Simulation summary

Au₂K₃RbP₂ in Pm, No. 6, Ba_K (site 2 of 3), 1/12 substitution | PET-MAD-S 1.6 (machine-learned potential) | substitutional energy -0.70 eV
Y₂PTe in P6₃/mmc, No. 194, Ta_Y, 1/16 substitution | hybrid DFT (HSE06) (remark: doubtful: it includes the strain energy of another functional's geometry) | substitutional energy 3.32 eV
Nb₂PdS₆ in C2/m, No. 12, 2D form, number of layers: 1 | optB88-vdW | work function Φ 5.90 eV
Cu₂AgPS₄ in Pmn2₁, No. 31, Pb_Cu, 1/8 substitution | DFT-PBEsol (remark: doubtful) | net spin magnetic moment per cell 0.312 Bohr magnetons | maximum local spin moment 0.040 Bohr magnetons
RuNi2Pt3 in Amm2 | hybrid DFT (HSE06) | calculated band gap 0.00 eV
Rh₃ZrY₂ in P3̄m1, No. 164, Sr_Y, 1/12 substitution | DFT-PBEsol | substitutional energy 1.56 eV
AlFe₃Y₂ in R3̄m, No. 166, neutral Fe_Al, cell size N_atoms = 24 | HSE12 | electronic density of states near the Fermi level (within about 0.4 eV) 0.489 states/eV per atom | spin polarization near the Fermi level -15.52 % | maximum local spin moment 3.164 Bohr magnetons
Ti3Pt in Pm-3n, Ir substituting for Pt, 1 in 8 | N12 | electronic density of states near the Fermi level (within about 0.4 eV) 1.284 states/eV per atom
Au₂PdHf in Pmmn, No. 59, (001) face, 5.0 Å thin film | hybrid DFT (HSE06) (remark: doubtful: it includes the strain energy of another functional's geometry) | surface energy γ 1.27 J/m²
Mg2HgS3 in Fdd2, (010) surface, 12.1 Å film | PET-OMat-S (machine-learned potential) | surface energy γ 0.38 J/m²
RhTaSi in Pnma, No. 62 | HISS (remark: doubtful: the average over energy may be far from the value at the Fermi level itself, and can even change the other way) | electronic density of states near the Fermi level (within about 0.4 eV) 0.166 states/eV per atom
Hg4ZnSe2Te3 in R3m | PET-MAD-S 1.6 (machine-learned potential) | softest optical mode frequency at q = 0 (negative if unstable) 17.03 cm^-1
Sn₂Pd₃Ag₃ in Pmm2, No. 25 | hybrid DFT (HSE06) | calculated band gap 0.00 eV
Hf2Ni2Si3 in P21/m, As substituting for Si (3-fold site), 1 in 12 | HSE12 | electronic density of states near the Fermi level (within about 0.4 eV) 0.246 states/eV per atom
PbCdS2 in P1, Al substituting for Cd (site 3 of 3), 1 in 6 | MACE-MPA-0+D3(BJ) (machine-learned potential) | substitutional energy -0.84 eV
Cr23C6 in Fm-3m | hybrid DFT (HSE06) (remark: doubtful: it includes the strain energy of another functional's geometry) | formation enthalpy 0.78 eV per atom; vs measured: formation enthalpy -328.4 kJ/mol (cubic, 298 K)
In₂S₂Se in C2/c, No. 15, (001) face, 6.0 Å thin film | hybrid DFT (HSE06) | ionisation energy 6.21 eV
AgPd₂Sr₂ in P4/mbm, No. 127 | WC (remark: doubtful) | electronic density of states near the Fermi level (within about 0.2 eV) 0.486 states/eV per atom
TiPd3Zn2 in P4/mmm | DFT (r2SCAN) | magnetic moment per atom 0.13 Bohr magnetons per atom
Pt₅Cr in P4/mmm, No. 123 | PET-OMat-S (machine-learned potential) | Hill-averaged shear modulus G_H 75.79 GPa | VRH Young's modulus 203.9 GPa | c11 375.2 GPa | c12 110.6 GPa | c13 177.7 GPa | c33 291.6 GPa
AgPt₉Y₂ in P4/mmm, No. 123 | DFT (r2SCAN) | electronic density of states near the Fermi level (within about 0.4 eV) 0.763 states/eV per atom
Ga₃Pd₄Ca₂Sb in P4̄m2, No. 115, neutral V_Ga (4-fold site), 30-atom simulation cell, with respect to the elemental phases | DFT-PBEsol | ΔE_f 0.97 eV
InCuCa in P31m, No. 157, neutral Cu_In, cell size N_atoms = 27 | DFT (r2SCAN) | electronic density of states near the Fermi level (within about 0.4 eV) 0.522 states/eV per atom
PdAuCuSn2 in P3m1, (11-20) surface, 8.8 Å film | MACE-MPA-0 (machine-learned potential) | surface energy γ 0.61 J/m²